Computed values

| compound | space group | case | expt. | functional | result |
|---|---|---|---|---|---|
| HfNbC2 | P4/mmm | substitutional Y impurity at the Hf site, 1 in 8 | - | PBEsol | unit-cell edge length a 3.216 Å; length of lattice vector c 4.533 Å; average distance from the dopant site to its 6 nearest neighbors 2.331 Å; volume change per atom 1.333 % |
| Ca2MgPdZn | Imm2 | - | - | PBEsol | unit-cell edge length a 4.354 Å; b lattice parameter 8.883 Å; length of lattice vector c 6.012 Å; ρ 3.946 g/cm3; ⟨dNN⟩ 2.817 Å; shortest interatomic distance 2.577 Å |
| Y2GeI2 | C2/m | - | - | PBE+D3(BJ) | unit-cell edge length a 7.226 Å; b lattice parameter 4.199 Å; length of lattice vector c 10.71 Å; ρ 5.285 g/cm3; ⟨dNN⟩ 2.974 Å; mean nearest-neighbour (NN) distance of yttrium for a coordination number of 6 3.003 Å |
| α-PbO2-type SnO2 | - | substitutional F impurity at the O site, 6.25% F | - | r²SCAN | unit-cell edge length a 4.771 Å; b lattice parameter 5.801 Å; length of lattice vector c 5.299 Å; average distance from the dopant site to its 3 nearest neighbors 2.217 Å; volume change per atom 3.010 % |
| ordered ZnSi0.5Ge0.5As2 | I-4 | substitutional Bi impurity at the Ge site, 1 in 4 | - | r²SCAN | unit-cell edge length a 5.680 Å; length of lattice vector c 11.21 Å; average distance from the dopant site to its 4 nearest neighbors 2.747 Å; volume change per atom 2.765 % |
| ordered Sc0.5In0.5N | P4/mmm | - | - | PBEsol | unit-cell edge length a 3.214 Å; length of lattice vector c 4.600 Å; ρ 6.564 g/cm3; ⟨dNN⟩ 2.272 Å; shortest interatomic distance 2.272 Å |
| HfP | Fm-3m | - | HfP (P63/mmc): density 9.78 g/cm³ (X-ray) | PBE | unit-cell edge length a 5.238 Å; ρ 9.678 g/cm3; ⟨dNN⟩ 2.619 Å; shortest interatomic distance 2.619 Å |
| Na2TaO3 | C2/m | substitutional Pb impurity at the Na site (site 2 of 3), 1 in 12 | - | r²SCAN | unit-cell edge length a 5.558 Å; b lattice parameter 9.135 Å; length of lattice vector c 5.971 Å; average distance from the dopant site to its 6 nearest neighbors 2.481 Å; volume change per atom 3.325 % |